Ga2AlPAs2 (I-4m2) was studied in HSE06@PBE, where its calculated E_gap equals 2.10 eV.
LuAlHfO5 (Amm2) was studied in HSE06@PBE, where its calculated E_gap equals 5.60 eV.
Within PBE+D2, VNbCN (#160) is found to have a calculated E_gap of 0.00 eV.
K₅AgS₃ (#189) (-3% (0001) biaxial strain) was studied in HSE06@PBE, where its calculated E_gap equals 2.17 eV.